Calculated properties

Calculations on interstitial H (charge 0; as H on metal; nearest metals Zn at 1.7 Å, Zn at 2.8 Å, Ga at 2.9 Å, In at 3.2 Å and In at 3.3 Å) in amorphous In-Ga-Zn oxide (In:Ga:Zn = 2:1:2) with HSE06 (remark: not checked against measurements; a learned potential made the glass; the structure isn't a minimum in HSE06) yield an energy relative to the mean of the two neighbouring charge states (positive if this form is never stable, counting only the hydride at -1) of 2.12 eV.
With r²SCAN, we obtain for Ba-doped tetragonal (P42/nmc) HfO$_{2}$ with Ba on 6.25% of cation sites and compensating vacancies on 3.12% of O sites (clamped to the polar phase's (111) plane at 0% biaxial strain, in its own lowest orientation, one quasi-random Hf30Ba2O62 cell) (remark: the same calculation in r2SCAN+rVV10 missed its lab check; the tetragonal cell is distorted, and is tetragonal only on average) a mean static permittivity (at fixed strain) of 28.9, a static permittivity normal to the film (at fixed strain, with its fourfold axis at about 55° to the film's normal) of 29.2, a lowest principal static permittivity (at fixed strain) of 22.9, a middle principal static permittivity (at fixed strain) of 29.9 and a highest principal static permittivity (at fixed strain) of 33.8.
Calculations on thermally activated (plasma-free) ALD of CoSi$_{2}$ on CoSi$_{2}$(110) exposing both Co and Si, half-cycles in the order Co(CO)$_{3}$(NO), SiH$_{3}$CH$_{3}$ (doses: 10 Pa for 2 s then 100 Pa for 10 s, with 5 s purges) with a mean-field microkinetic model on RPBE//rev-vdW-DF2 (worse than guessing on published processes) (remark: this model missed its lab check; the model has no sink for the precursor's carbon, so any that stays limits growth; saturation is unsure, as dense layers rebuild the surface; no growth of CoSi2, with solid Si3N4 favoured; that may be false, as this functional puts deposition too far uphill) yield a net Co growth per cycle (100 °C) of 0.00 atoms/nm² and a net Si growth per cycle (100 °C) of 0.00 atoms/nm².
With r²SCAN, we obtain for P on Al's site in wurtzite AlN in P63mc (net spin 1 μB at charge -1 and 0 μB at charge -2) (remark: one charge is never the lowest (negative U); such barriers missed their lab check, and real ones can be far lower) a classical capture barrier from the configuration-coordinate curves (electron capture at charge -1) of 0.00 eV and a Marcus capture barrier (electron capture at charge -1) of 0.00 eV.